Computed values

formula	symmetry	system	functional	computed gap at face [eV]
RuAg₂O₂F₄	C2/m, No. 12	(1 1 0) face, top layer F, then Ag	r²SCAN+rVV10	0.90
CrVO4-type indium phosphate	Cmcm, No. 63	(1 1 2) face, top layer O, then O and O	r2SCAN	3.14
Rb₂UO₂Cl₄·2H₂O	P-1, No. 2	(0 0 1) face, top layer H (out of ClH), then OH, Cl (out of ClH) and Rb	r2SCAN	2.60
tetragonal perovskite strontium tantalum oxynitride	-	(1 0 0) face, top layer O, then SrTaN	r2SCAN	1.20